compound & space group & functional & remark & E_form [eV/atom] & observed \\
\hline
SnSiO4 & Pc & GGA-PBEsol & - & -2.11 & - \\
Ag2As2S3Te2Se & Cm & PET-OMat-S (machine-learned potential) & - & 0.03 & - \\
Al₃GaIn₂Sb₆ & C2, #5 & PET-OMat-S+D3(BJ) (machine-learned potential) & - & -0.04 & - \\
Sc₂InAlO₆ & R3, #146 & SevenNet-l3i5 (machine-learned potential) & - & -2.86 & - \\
In4GaAlP6 & Pm & optB88-vdW & doubtful: it includes the strain energy of another functional's geometry & -0.32 & - \\
AlNbO4 & Pbcn & r2SCAN+D3(BJ) & doubtful: it includes the strain energy of another functional's geometry & -3.10 & - \\
In₉NiCoK & P-6m2, #187 & GGA-PBEsol & - & -0.12 & - \\
Hg4Mg3Zn3S4Te6 & Pm & r²SCAN & doubtful: it includes the strain energy of another functional's geometry & -0.57 & - \\
FeCuSrO₃ & Amm2, #38 & GGA-PBEsol & - & -1.53 & - \\
PbSi₂Ge₃ & Pmn2₁, #31 & PET-OMAD-S (machine-learned potential) & - & 0.15 & - \\
TaNbN2 & Pc & GGA-PBEsol & - & -1.34 & - \\
V₂C (divanadium carbide) & P-3m1, #164 & PET-OMat-S (machine-learned potential) & - & -0.52 & V2C (phase not stated): formation enthalpy -147.5 kJ/mol (298 K) \\